Simulation summary

* OH-terminated α-cristobalite SiO₂(101) with 4.9 OH nm⁻² as single silanols, reaction Mg-O-H* + ZrCl4 → Mg-O-ZrCl3* + HCl (next cycle's ligand exchange; following O-H* + MgCp2 → O-Mg(C5H5)* + CpH and then O-Mg(C5H5)* + H2O → O-Mg(OH)* + CpH; the grafted Mg is bonded to two O and one OH of the surface), 1.63 nm² cell: HSE06-D3(BJ)//r2SCAN+rVV10 (remark: not checked against measurements; includes a rearrangement of the surface; other bonds change too; the reference surface relaxed to a lower form; the starting fragment isn't quite the equation's; the surface rearranged as it relaxed) adsorption energy before reaction (negative if bound) -2.36 eV
* F-terminated Ge(110) (one F per surface Ge atom), etch step (*Ge)(*GeF)2GeF + HF(g) → (*GeF)2GeF2 + *GeH (HF breaking the Ge-Ge back bond), 1.36 nm² cell: HSE06-D3(BJ)//r2SCAN+rVV10 with a ωB97M-V cluster correction (remark: not checked against measurements) adsorption energy before reaction (negative if bound) -0.33 eV, reaction energy (from the separated reactants to the product) 0.10 eV